Simulation summary

Within GGA-PBE, Pt_Ni in tetragonal Fe₃Co₂Ni (P4/mmm) (x_Pt = 25%) is found to have a density of states within about 0.4 eV of the Fermi energy of 0.885 states/eV per atom, an electron spin polarization in an energy window around EF of -59.50 %, a net spin magnetic moment per cell of 48.58 μB and a highest spin moment of any atom of 2.778 μB.